Simulation summary

| Crystal | Symmetry | Case | observed | Theory | Remark | Calculated energy band gap [eV] |
|---|---|---|---|---|---|---|
| Al4InNPAs3 | Cm | - | - | LC-ωPBE | - | 6.03 |
| rhombohedral KNbO3 | R3m, rhombohedral | +4.5% shear strain between [11-20] and [1-100] | - | r2SCANh | - | 3.31 |
| MgTi2O4 | Cmcm | - | - | HISS | doubtful: it relaxed to a cell whose proportions differ from the given one's by over 8% | 0.00 |
| AlN2Sc | R-3m, rhombohedral | - | - | DFT-r2SCAN | - | 1.16 |
| CoPt3Si8 | Pm-3m, cubic | - | - | HISS | - | 0.00 |
| CuS2SeSn | C2/m, monoclinic | - | - | PBEsol+DMFT | - | 0.00 |
| HfPb2 | P4/nmm | - | - | DFT-HSE06 | - | 0.00 |
| Ge4Sn | Imma, orthorhombic | +1.2% biaxial strain in the (100) plane | - | DFT-r2SCAN | - | 0.00 |
| Al2NP | Pmc2_1, orthorhombic | -3% biaxial strain in the (010) plane | - | DFT (LDA) | - | 0.31 |
| FNO | P2_12_12_1, orthorhombic | at 4.5 GPa | - | evGW@r2SCAN | doubtful: the cells may differ in a second way, such as a distortion that only some of them made, so their differences needn't come from the stated change | 6.78 |
| Au3Ni | I4/mmm, tetragonal | - | - | HSEsol | - | 0.00 |
| Al6AsP5 | P-4m2, tetragonal | - | - | B3PW91 | - | 2.60 |
| HfSnO4 | I41/amd | - | - | mBJ | - | 4.21 |
| In2KSe4Ta | I-42m, tetragonal | - | - | DFT-r2SCAN | - | 1.97 |
| Ba2ErO6P | Fm-3m, cubic | +1.6% uniaxial strain along [110] | - | BLYP+U | - | 2.60 |
| Mg2NOSc6 | Fm-3m, cubic | - | - | DFT-r2SCAN | - | 0.00 |
| HfMoTaW | F-43m, cubic | on the lattice of TaNbWMo | - | WC | - | 0.00 |
| As6Ga5In | P31m, trigonal | +1.5% uniaxial strain along [11-20] | - | DD-RSH-CAM | - | 0.95 |
| CaCuGe | P4/nmm, tetragonal | - | - | DFT-HSE06 | - | 0.00 |
| KCaBiI6 | P312 | +1.6% biaxial strain in the (0001) plane | - | DFT-HSE06 | - | 3.65 |
| Sr5CaAg4Hg2 | C2/m | on the lattice of Sr5CaAg4Zn2 | - | DFT-PBEsol | - | 0.00 |
| TiAl4 | I4/m | - | - | DFT-PBEsol | - | 0.00 |
| Ac2Br2SSe | P-4m2, tetragonal | - | - | DFT-HSE06 | - | 3.83 |
| S2Sn | Fd-3m, cubic | -1.2% uniaxial strain along [001] | S2Sn (P-3m1): band gap 2.28 eV (single crystal, p-type, halogen-free vapor transport, 5% excess sulfur) | DFT (LDA) | - | 0.85 |
| Pb4SnSe2Te3 | R3m | - | - | DFT-HSE06 | - | 0.58 |
| GdKTe2 | R-3m, rhombohedral | +1.6% uniaxial strain along [0001] | - | r2SCAN+SOC | - | 0.96 |
| AlPS4 | I222, orthorhombic | - | - | HSE06+D3 | - | 3.86 |
| HfPt2Se8Sn | P2/m, monoclinic | -2.4% uniaxial strain along [100] | - | N12-SX | - | 1.02 |
| Al3Sc2 | P4/m, tetragonal | - | - | DFT-HSE06 | - | 0.00 |
| Ni2GaSb | P-6m2 | - | - | r2SCAN+rVV10 | - | 0.00 |
| Na2S4SnZr | P2/m, monoclinic | on the lattice of Na2SnZrSe4 | - | OFR2 | - | 0.23 |
| BiLu2Te | R-3m, rhombohedral | - | - | DFT-HSE06 | - | 0.00 |